aqueous-phase oxidation of Si(OH)-Si at its Si-Si bond (corner site, H-passivated Si10 cluster, (111) model) by H₂O₂ with HCl, 3 additional explicit water molecules, 1 M preassociated etchant, stepwise oxidation by PBE0-D3(BJ)/SMD//B3LYP-D4 (remark: this method missed its lab check; the change with temperature is unreliable) => log10 of the Eyring rate per bond in s⁻¹ (80 °C, 1 mol/L of preassociated etchant) -4.0
Ge–H bond scission by NH₂O⁻(aq) in the GeH₂(GeH₃)-H cluster model of germanium, 3 additional explicit water molecules, 1 M etchant, associative mechanism by ωB97M-V/C-PCM//B3LYP-D4 (remark: this method missed its lab check; the change with temperature is unreliable; ωB97M-V's barriers for Ge and SiGe are far above those from measured etch rates) => log10 of the Eyring rate per bond in s⁻¹ (80 °C, 1 mol/L of etchant) -6.7
the aqueous cleavage of the Si-O bond of Si(OSiH3)F2-OSiH3 (a cluster model of SiO2) by OH⁻, 1 further explicit water, etchant at 1 mol/L, associative path by PBE0-D3(BJ)/SMD//B3LYP-D4 (remark: this method missed its lab check; the change with temperature is unreliable; with so few waters the barrier may be far off) => log10 of the Eyring rate per bond in s⁻¹ (80 °C, 1 mol/L of etchant) 4.0
H₃PO₄ attack on the Si-O bond of the cluster Si(OH)₃-OC₂H₅ representing deposited SiO₂, aqueous phase, 3 additional explicit water molecules, 1 M etchant, associative mechanism by PBE0-D3(BJ)/SMD//B3LYP-D4 (remark: this method missed its lab check; the change with temperature is unreliable) => log10 of the Eyring rate per bond in s⁻¹ (80 °C, 1 mol/L of etchant) 2.7, log10 of the Eyring rate per bond in s⁻¹ (160 °C, 1 mol/L of etchant) 2.4
aqueous F⁻-assisted H₂O₂ oxidation of the Si-Si bond of Si(SiH₃)₃-SiH₃, a cluster model for silicon, 3 additional explicit water molecules, 1 M preassociated etchant, stepwise oxidation by PBE0-D3(BJ)/SMD//B3LYP-D4 (remark: this method missed its lab check; the change with temperature is unreliable) => log10 of the Eyring rate per bond in s⁻¹ (80 °C, 1 mol/L of preassociated etchant) -1.4
the aqueous cleavage of the Si-O bond of Si(CH2OH)(OH)2-OSiH3 (a cluster model of a low-k film or a silane's monolayer) by water (helped by H3PO4), 3 further explicit waters, etchant at 1 mol/L, associative path by ωB97M-V/C-PCM//B3LYP-D4 (remark: this method missed its lab check; the change with temperature is unreliable) => log10 of the Eyring rate per bond in s⁻¹ (80 °C, 1 mol/L of etchant) -0.5, log10 of the Eyring rate per bond in s⁻¹ (160 °C, 1 mol/L of etchant) -0.1
aqueous reaction of water with the SiO₂ model cluster SiF₃-OSiH₃ that breaks the Si–O bond, associative reaction in pure water with 4 more waters included explicitly by PBE0-D3(BJ)/SMD//B3LYP-D4 (remark: this method missed its lab check; the change with temperature is unreliable) => log10 of the Eyring rate per bond in s⁻¹ (80 °C, in pure water) 6.1, log10 of the Eyring rate per bond in s⁻¹ (160 °C, in pure water) 5.8
H₃PO₄-mediated Si–N bond cleavage in the Si(NH₂)₃-NH₂ cluster model of SiN_x in water, 2 additional explicit water molecules, 1 M etchant, associative mechanism by PBE0-D3(BJ)/SMD//B3LYP-D4 (remark: this method missed its lab check; the change with temperature is unreliable; ωB97M-V's Si-N barriers are far below those from measured etch rates) => log10 of the Eyring rate per bond in s⁻¹ (80 °C, 1 mol/L of etchant) 5.7, log10 of the Eyring rate per bond in s⁻¹ (160 °C, 1 mol/L of etchant) 7.4
aqueous reaction between the OH⁻ anion and Si(OH)₃-F that breaks the Si–F bond, 1 further explicit water, etchant at 1 mol/L, associative path by r²SCAN-D4/SMD//B3LYP-D4 (remark: this method missed its lab check; the change with temperature is unreliable; with so few waters the barrier may be far off) => log10 of the Eyring rate per bond in s⁻¹ (80 °C, 1 mol/L of etchant) 6.2
H₃O⁺-mediated Si–O bond hydrolysis in SiF₃–OSi(OH)₃ (SiO₂ cluster model) in aqueous solution, no additional explicit waters, 1 M etchant, associative pathway by DLPNO-CCSD(T)/CBS//B3LYP-D4 plus ωB97M-V/SMD solvation (remark: this method missed its lab check; the change with temperature is unreliable; with so few waters the barrier may be far off) => log10 of the Eyring rate per bond in s⁻¹ (80 °C, 1 mol/L of etchant) -5.5, log10 of the Eyring rate per bond in s⁻¹ (160 °C, 1 mol/L of etchant) -3.2
aqueous cleavage of the Si-O bond of Si(CH3)2-O in the ring Si(CH3)2O(SiH2O)3 (a cluster model of a low-k organosilicate) by water (helped by H3PO4), 3 more waters included explicitly, 1 mol dm⁻³ etchant, proceeds directly with no adduct by r²SCAN-D4/SMD//B3LYP-D4 (remark: this method missed its lab check; the change with temperature is unreliable) => log10 of the Eyring rate per bond in s⁻¹ (80 °C, 1 mol/L of etchant) -4.2, log10 of the Eyring rate per bond in s⁻¹ (160 °C, 1 mol/L of etchant) -2.9
Ta-N bond breaking at the oxidized surface of tantalum nitride (modeled by the cluster TaO(OH)₂-NHTaO(OH)₂) by an aqueous F⁻ etchant, with 3 extra explicit water molecules and 1 M etchant, route where the new group first attaches to the metal by ωB97M-V/C-PCM//B3LYP-D4 (remark: this method missed its lab check; the change with temperature is unreliable; the metal has fewer neighbors than in many solids, so may react far more easily than its film; the metal may hold too few waters; ωB97M-V's barriers on metals are below measured ones; forms with a further bridge, which can be much lower, were left out) => log10 of the Eyring rate per bond in s⁻¹ (80 °C, 1 mol/L of etchant) 6.5
aqueous cleavage of the Si-N bond of Si(NH₂)F₂-NHSiH₃ (a cluster model of silicon nitride) by the HO₂⁻ anion with its O-O bond intact, 3 additional explicit water molecules, 1 M etchant, associative mechanism by r²SCAN-D4/SMD//B3LYP-D4 (remark: this method missed its lab check; the change with temperature is unreliable; ωB97M-V's Si-N barriers are far below those from measured etch rates) => log10 of the Eyring rate per bond in s⁻¹ (80 °C, 1 mol/L of etchant) 7.4
aqueous oxidation of the Ge-Ge bond of Ge(OGeH3)(GeH3)2-GeH3 (a cluster model of germanium under its native oxide) by HO2⁻, 3 additional explicit water molecules, 1 M etchant, stepwise oxidation by PBE0-D3(BJ)/SMD//B3LYP-D4 (remark: this method missed its lab check; the change with temperature is unreliable; ωB97M-V's barriers for Ge and SiGe are far above those from measured etch rates) => log10 of the Eyring rate per bond in s⁻¹ (80 °C, 1 mol/L of etchant) 1.3
Si–O bond scission in aqueous Si(OSiH₃)(OH)₂-OH, a molecular model of SiO₂, by H2O with the aid of H₃PO₄, 3 additional explicit water molecules, 1 M etchant, associative mechanism by LC-ωPBE-D3(BJ)/SMD//B3LYP-D4 (remark: this method missed its lab check; the change with temperature is unreliable) => log10 of the Eyring rate per bond in s⁻¹ (80 °C, 1 mol/L of etchant) -0.3, log10 of the Eyring rate per bond in s⁻¹ (160 °C, 1 mol/L of etchant) 0.1
wet-etch step in which aqueous HF₂⁻ and NH₄⁺ together break the Si-Ge bond of the SiGe model SiH(GeH₃)(OH)-GeH₃, 3 more waters included explicitly, 1 mol dm⁻³ etchant with its components already associated, proceeds associatively by r²SCAN-D4/SMD//B3LYP-D4 (remark: this method missed its lab check; the change with temperature is unreliable; ωB97M-V's barriers for Ge and SiGe are far above those from measured etch rates) => log10 of the Eyring rate per bond in s⁻¹ (80 °C, 1 mol/L of preassociated etchant) 3.4
Ge-H bond breaking of Ge(SiH₃)₃-H, modeling SiGe, through acid hydrolysis with H₃O⁺ in aqueous medium, 3 more waters included explicitly, 1 mol dm⁻³ etchant, proceeds directly with no adduct by ωB97M-V/C-PCM//B3LYP-D4 (remark: this method missed its lab check; the change with temperature is unreliable; ωB97M-V's barriers for Ge and SiGe are far above those from measured etch rates) => log10 of the Eyring rate per bond in s⁻¹ (80 °C, 1 mol/L of etchant) -11.1, log10 of the Eyring rate per bond in s⁻¹ (160 °C, 1 mol/L of etchant) -8.1
reaction of the HF₂⁻ anion with Al(OH)F(H₂O)–NHAl(OH)₂(H₂O) (model compound for AlN) that cleaves the Al–N linkage in water, with 3 extra explicit water molecules and 1 M etchant, route where the new group first attaches to the metal by r²SCAN-D4/SMD//B3LYP-D4 (remark: this method missed its lab check; the change with temperature is unreliable; rough, as its top isn't a saddle; the metal has fewer neighbors than in many solids, so may react far more easily than its film; the metal may hold too few waters; ωB97M-V's barriers on metals are below measured ones; forms with a further bridge, which can be much lower, were left out) => log10 of the Eyring rate per bond in s⁻¹ (80 °C, 1 mol/L of etchant) 7.2
the aqueous cleavage of the Si-C bond of Si(OH)2F-CH3 (a cluster model of a low-k organosilicate) by water (helped by ethylenediamine), 3 further explicit waters, etchant at 1 mol/L, associative path by LC-ωPBE-D3(BJ)/SMD//B3LYP-D4 (remark: this method missed its lab check; the change with temperature is unreliable) => log10 of the Eyring rate per bond in s⁻¹ (80 °C, 1 mol/L of etchant) -9.1
the aqueous cleavage of the Sc-O bond of Sc(OH)2(H2O)-OSc(OH)2(H2O) (a cluster model of Sc2O3) by HCl, 3 further explicit waters, etchant at 1 mol/L, its parts already together, a path on which the metal first binds the new group by r²SCAN-D4/SMD//B3LYP-D4 (remark: this method missed its lab check; the change with temperature is unreliable; the metal has fewer neighbors than in many solids, so may react far more easily than its film; the metal may hold too few waters; ωB97M-V's barriers on metals are below measured ones; forms with a further bridge, which can be much lower, were left out) => log10 of the Eyring rate per bond in s⁻¹ (80 °C, 1 mol/L of preassociated etchant) 6.8
rupture of the Si–N bond of Si(NHSiH₃)(NH₂)₂-NHSiH₃ (a molecular model of silicon nitride) by the HF₂⁻ anion together with the NH₄⁺ cation in water, 3 more waters included explicitly, 1 mol dm⁻³ etchant with its components already associated, proceeds associatively by ωB97M-V/C-PCM//B3LYP-D4 (remark: this method missed its lab check; the change with temperature is unreliable; probably overstates the barrier, as another protonated group would leave first; ωB97M-V's Si-N barriers are far below those from measured etch rates) => log10 of the Eyring rate per bond in s⁻¹ (80 °C, 1 mol/L of preassociated etchant) 5.6
aqueous-phase silicon–oxygen bond scission by OH⁻ in silicon oxynitride modeled as the Si(OH)₃-OSi(NH₂)₃ cluster, 3 additional explicit water molecules, 1 M etchant, associative mechanism by ωB97M-V/C-PCM//B3LYP-D4 (remark: this method missed its lab check; the change with temperature is unreliable) => log10 of the Eyring rate per bond in s⁻¹ (80 °C, 1 mol/L of etchant) 3.7
acid-promoted Si-C bond cleavage of SiF₃-CH₂Cl by H₃O⁺ in aqueous solution, a cluster model for as-deposited and plasma-treated low-k dielectrics, 3 additional explicit water molecules, 1 M etchant, associative mechanism by LC-ωPBE-D3(BJ)/SMD//B3LYP-D4 (remark: this method missed its lab check; the change with temperature is unreliable; probably too high, as the hydronium must stay beside the bond) => log10 of the Eyring rate per bond in s⁻¹ (80 °C, 1 mol/L of etchant) -15.3, log10 of the Eyring rate per bond in s⁻¹ (160 °C, 1 mol/L of etchant) -12.0
scission of the In-O bond of In(OH)₂(H₂O)-OSn(OH)₃ by H₃PO₄ in aqueous medium, with In(OH)₂(H₂O)-OSn(OH)₃ a cluster model of an oxide of In, Ga, Zn or Sn such as IGZO or ITO, with 3 extra explicit water molecules and 1 M etchant, route where the new group first attaches to the metal by LC-ωPBE-D3(BJ)/SMD//B3LYP-D4 (remark: this method missed its lab check; the change with temperature is unreliable; the metal has fewer neighbors than in many solids, so may react far more easily than its film; the metal may hold too few waters; ωB97M-V's barriers on metals are below measured ones; forms with a further bridge, which can be much lower, were left out) => log10 of the Eyring rate per bond in s⁻¹ (80 °C, 1 mol/L of etchant) 6.6, log10 of the Eyring rate per bond in s⁻¹ (160 °C, 1 mol/L of etchant) 7.8
cleavage of the Si–Cl bond in the Si(SiH₃)₃–Cl cluster model of halogen-etched silicon by HF₂⁻ in aqueous solution, 4 additional explicit water molecules, 1 M etchant, associative mechanism by r²SCAN-D4/SMD//B3LYP-D4 (remark: this method missed its lab check; the change with temperature is unreliable; rough, as its top isn't a saddle) => log10 of the Eyring rate per bond in s⁻¹ (80 °C, 1 mol/L of etchant) 7.6
Si(OH)₃-Si(OH)₃ + HF reaction in water (Si–Si cleavage, cluster model of Si), 3 additional explicit water molecules, 1 M etchant, associative mechanism by ωB97M-V/C-PCM//B3LYP-D4 (remark: this method missed its lab check; the change with temperature is unreliable) => log10 of the Eyring rate per bond in s⁻¹ (80 °C, 1 mol/L of etchant) -1.3
the aqueous cleavage of the Zn-O bond of Zn(OH)(H2O)2-OZn(OH)(H2O)2 (a cluster model of an oxide of In, Ga, Zn or Sn, such as IGZO or ITO) by HCl, 3 further explicit waters, etchant at 1 mol/L, its parts already together, a path on which the metal first binds the new group by PBE0-D3(BJ)/SMD//B3LYP-D4 (remark: this method missed its lab check; the change with temperature is unreliable; the metal has fewer neighbors than in many solids, so may react far more easily than its film; the metal may hold too few waters; ωB97M-V's barriers on metals are below measured ones; forms with a further bridge, which can be much lower, were left out) => log10 of the Eyring rate per bond in s⁻¹ (80 °C, 1 mol/L of preassociated etchant) 6.7
aqueous cleavage of the Si-C bond of SiF3-CH2SiH3 (a cluster model of SiC or SiCO) by F⁻ with NH4⁺, 3 more waters included explicitly, 1 mol dm⁻³ etchant with its components already associated, proceeds associatively by PBE0-D3(BJ)/SMD//B3LYP-D4 (remark: this method missed its lab check; the change with temperature is unreliable) => log10 of the Eyring rate per bond in s⁻¹ (80 °C, 1 mol/L of preassociated etchant) -5.9
NH₄⁺-assisted cleavage by F⁻ of the Ge–Si bond in a Ge(SiH₃)₃-SiH₃ cluster representing SiGe in water, 3 additional explicit water molecules, 1 M preassociated etchant, direct pathway without adduct formation by ωB97M-V/C-PCM//B3LYP-D4 (remark: this method missed its lab check; the change with temperature is unreliable; a lower path may exist; ωB97M-V's barriers for Ge and SiGe are far above those from measured etch rates) => log10 of the Eyring rate per bond in s⁻¹ (80 °C, 1 mol/L of preassociated etchant) -17.5
Ge–Si bond scission in aqueous GeH(SiH₃)(OH)-SiH₃, a molecular model of SiGe, by H2O with the aid of H₃PO₄, 3 more waters included explicitly, 1 mol dm⁻³ etchant, proceeds directly with no adduct by ωB97M-V/C-PCM//B3LYP-D4 (remark: this method missed its lab check; the change with temperature is unreliable; ωB97M-V's barriers for Ge and SiGe are far above those from measured etch rates) => log10 of the Eyring rate per bond in s⁻¹ (80 °C, 1 mol/L of etchant) -14.8, log10 of the Eyring rate per bond in s⁻¹ (160 °C, 1 mol/L of etchant) -11.5
aqueous cleavage of the Si-Si bond of Si(OH)₃-SiH₂BH₃⁻ (a cluster model of boron-doped silicon) by OH⁻, 3 additional explicit water molecules, 1 M etchant, associative mechanism by DLPNO-CCSD(T)/CBS//B3LYP-D4 plus ωB97M-V/SMD solvation (remark: this method missed its lab check; the change with temperature is unreliable; continuum solvation is poor at so high a charge) => log10 of the Eyring rate per bond in s⁻¹ (80 °C, 1 mol/L of etchant) -0.7
cleavage of the Si-C bond in SiF₃-CH₂Cl by aqueous OH⁻, a cluster model for as-deposited and plasma-treated low-k dielectrics, 3 additional explicit water molecules, 1 M etchant, associative mechanism by LC-ωPBE-D3(BJ)/SMD//B3LYP-D4 (remark: this method missed its lab check; the change with temperature is unreliable) => log10 of the Eyring rate per bond in s⁻¹ (80 °C, 1 mol/L of etchant) -6.4